{"formula": "LaMnAsH", "sg": "P4/nmm, tetragonal", "xc": "DFT (r2SCAN)", "volume per atom [A^3/atom]": 17.9}